the reaction Ru(acac)2(CO)2* → Ru(acac)(CO)2* + acac* on Ru(10-15) precovered with 8.9 H per nm², 1.69 nm² cell, acac: acetylacetonate | rev-vdW-DF2 (remark: this method missed its lab check on clean surfaces' barriers; the barrier may be too high, as the path starts above the reactants' lowest state; any barrier to entering the layer is left out; DFT didn't follow the whole path) | energy of the transition state relative to the gas-phase reactant -1.99 eV